Computed values

Task: estimate the r²SCAN+rVV10 result for La3In2Ga (space group P-3m1) (+1.6% biaxial strain in the (11-20) plane).
Answer: density of states N(E) averaged over approximately EF ± 0.2 eV 0.469 states/eV per atom, energy relative to the unstrained structure 5.209 meV atom⁻¹ and average in-plane stress (tensile positive) 1.709 GPa

Task: estimate the DFT-LDA result for Pt3Au5 (space group Cmmm) (remark: doubtful).
Answer: density of states N(E) averaged over approximately EF ± 0.2 eV 0.509 states/eV per atom

Q: What does BLYP give for Ni4Pt (space group I4/m) (+2.4% (001) biaxial strain, out-of-plane dimension fixed)?
A: The net magnetic moment μ is 0.57 μB/atom.

Q: What does HSE give for MgCaRb2Sb2 (space group P-4m2) (+0.5% uniaxial strain parallel to [001])?
A: The mean lateral strain ε_lat is -0.130 %.

Q: What does r²SCAN give for SiGeS4 (space group I-4)?
A: The electron band mass is 0.94 m_e.

Task: estimate the mBEEF result for Ca3Cu3Ga6Sn2Si (space group C2).
Answer: calculated electronic band gap 0.00 eV

Task: estimate the GGA-PBEsol result for Al4Co4TaTi3 (space group Pmm2) (ε_biax = +0.5% in the (001) plane).
Answer: calculated electronic band gap 0.00 eV

Q: What does PET-MAD-S 1.6 (machine-learned potential) give for BiInAu2 (space group P4/mmm) (-1.5% uniaxial strain parallel to [100])?
A: The energy relative to the unstrained structure is 0.405 meV atom⁻¹ and the tension-positive uniaxial stress is -0.276 GPa.

Q: What does r²SCAN give for Li7VO6 (space group R3)?
A: The calculated lowest direct bandgap is 2.152 eV.

Q: What does r²SCAN give for indium antimonide (space group P63/mmc) (keeping the InAs lattice)?
A: The density of states N(E) averaged over approximately EF ± 0.2 eV is 0.328 states/eV per atom and the average Fermi velocity is 9.849 10⁵ m/s.

Q: What does r²SCAN give for La2SSe2 (space group C2/m)?
A: The average La-site bond length (6 nearest neighbors) is 2.992 Å.

Task: estimate the PET-OMAD-S (machine-learned potential) result for Nb5B6 (space group Cmmm) (-2.4% biaxial strain in the (100) plane, other dimensions held).
Answer: energy relative to the unstrained structure 23.51 meV atom⁻¹ and average in-plane stress (tensile positive) -15.78 GPa